Relaxed structures from a DFT study of F on C's site next to Mg on Si's site in SiC (P63mc); 4H polytype, on the hexagonal site of C and the quasi-cubic site of Si

They can include metastable forms, forms that only their symmetry keeps from distorting, and reference structures, such as a clean host or a free molecule. Many lattices were held, and may come from another functional. Learned potentials proposed many of the starting structures, and made any amorphous part.

A supercell with the defect (79 C, 1 F, 1 Mg and 79 Si atoms, net moment 1 μB), relaxed in HSE06:
160
Lattice="-6.1558 10.6622 0 7.6948 -2.6655 -10.0772 -12.3116 -5.3311 0" pbc="T T T"
Si -4.599 -2.662 -10.068
Si -1.521 -2.669 -10.069
Si 0.038 -0.006 -10.07
Si 1.558 2.662 -10.074
Si -6.381 -0.111 -10.012
Si -2.879 -0.077 -9.957
C -6.15 -5.326 -8.19
C -3.073 -5.33 -8.188
C -7.689 -2.663 -8.191
C -4.609 -2.659 -8.187
C -1.527 -2.669 -8.18
C 1.542 -2.672 -8.192
C 4.618 -2.666 -8.187
C -9.235 0.003 -8.187
C -6.138 0.012 -8.199
C 0.015 -0.003 -8.18
C 3.086 -0.001 -8.189
C -10.775 2.666 -8.186
C -7.695 2.662 -8.189
C -1.529 2.661 -8.182
C 1.549 2.664 -8.184
C -6.147 5.319 -8.193
C -3.074 5.318 -8.194
C 0.003 5.328 -8.186
C -3.038 -0.011 -8.116
C -4.606 2.638 -8.017
Si -4.612 -6.218 -7.565
Si -6.15 -3.552 -7.562
Si -3.067 -3.557 -7.556
Si 0.008 -3.574 -7.561
Si 1.548 -0.898 -7.56
Si 4.621 -0.889 -7.566
Si -9.232 1.785 -7.56
Si 0.004 1.777 -7.553
Si 3.079 1.773 -7.556
Si -7.684 4.439 -7.562
Si -1.541 4.436 -7.559
Si 1.536 4.44 -7.555
Si -3.082 7.09 -7.575
Si -0.001 7.104 -7.566
Si -7.707 -0.892 -7.55
Si -4.597 -0.889 -7.549
Si -1.505 -0.905 -7.521
Si -6.142 1.802 -7.532
Si -3.076 1.789 -7.518
Si -4.611 4.411 -7.549
C -7.694 -6.217 -5.672
C -9.23 -3.555 -5.664
C -3.077 -3.554 -5.664
C -6.154 -3.542 -5.673
C -10.771 -0.889 -5.659
C -7.695 -0.883 -5.667
C -4.616 -0.88 -5.663
C 1.54 -0.895 -5.667
C -12.315 1.775 -5.667
C -9.239 1.78 -5.658
C 0.008 1.774 -5.656
C -10.773 4.447 -5.667
C -7.689 4.437 -5.666
C -1.537 4.44 -5.657
C -6.158 7.1 -5.663
C -3.09 7.099 -5.679
C -1.524 -0.9 -5.636
C -6.175 1.764 -5.637
C -3.053 1.766 -5.625
C -4.615 4.451 -5.644
Si -6.155 -5.312 -5.063
Si -10.774 2.669 -5.06
Si -1.561 7.988 -5.092
Si -10.768 -2.667 -5.035
Si -7.694 -2.66 -5.043
Si -4.612 -2.657 -5.042
Si -1.534 -2.675 -5.029
Si -9.235 0.004 -5.037
Si -6.155 0.002 -5.026
Si -3.065 -0.002 -5.025
Si 0.008 -0.002 -5.03
Si 3.073 -0.002 -5.049
Si -7.694 2.666 -5.029
Si -4.612 2.661 -5.049
Si -1.528 2.662 -5.026
Si -9.221 5.329 -5.046
Si -6.15 5.327 -5.035
Si -3.081 5.327 -5.042
Si 0 5.328 -5.042
Si -4.623 7.991 -5.049
C -9.248 -5.337 -3.168
C -7.696 -2.652 -3.169
C -4.617 -2.659 -3.168
C -13.881 2.654 -3.199
C -9.22 5.322 -3.168
C -12.317 5.355 -3.159
C -4.627 7.99 -3.155
C -10.769 -2.664 -3.144
C -12.307 0.003 -3.145
C -9.236 0.01 -3.148
C -6.155 -0.004 -3.142
C -3.076 -0.005 -3.14
C -0.001 0 -3.144
C -10.79 2.677 -3.131
C -7.7 2.666 -3.141
C -4.615 2.662 -3.149
C -1.53 2.669 -3.138
C -6.154 5.327 -3.144
C -3.076 5.33 -3.148
C -7.698 7.988 -3.142
Si -12.356 3.572 -2.775
Si -10.778 -4.442 -2.512
Si -7.735 -4.417 -2.511
Si -12.306 -1.777 -2.513
Si -9.229 -1.771 -2.513
Si -6.153 -1.784 -2.519
Si -3.08 -1.779 -2.51
Si -13.853 0.881 -2.544
Si -10.771 0.89 -2.513
Si -7.689 0.889 -2.515
Si -4.614 0.886 -2.517
Si -1.54 0.889 -2.515
Si -3.076 3.549 -2.524
Si -15.414 3.56 -2.545
Si -9.224 3.568 -2.513
Si -6.149 3.552 -2.518
Si -10.731 6.237 -2.515
Si -7.688 6.214 -2.509
Si -4.618 6.216 -2.522
Si -6.165 8.885 -2.52
F -12.709 3.602 -1.013
C -14.007 6.294 -0.696
C -10.597 6.29 -0.702
C -10.812 -4.441 -0.618
C -12.306 -1.761 -0.619
C -9.238 -1.752 -0.62
C -6.15 -1.789 -0.627
C -13.838 0.893 -0.637
C -10.76 0.89 -0.617
C -7.684 0.889 -0.62
C -4.615 0.888 -0.621
C -1.545 0.901 -0.62
C -15.422 3.56 -0.635
C -9.18 3.566 -0.619
C -6.13 3.554 -0.62
C -3.068 3.555 -0.625
C -7.646 6.216 -0.615
C -4.602 6.222 -0.623
C -9.22 8.91 -0.617
C -6.167 8.892 -0.624
Si -13.842 -2.661 -0.003
Si -10.768 -2.661 -0.003
Si -7.706 -2.683 -0.018
Si -6.15 -0.017 -0.006
Si -3.076 0.006 -0.002
Si -0.018 0.006 -0.001
Si -4.608 2.658 -0.002
Si -3.089 5.313 -0.001
Si -15.405 5.37 -0.011
Mg -12.293 5.353 -0.01
Si -9.208 5.359 -0.006
Si -10.752 7.976 -0.02
Si -7.7 7.994 -0.003
Si -4.655 7.996 0
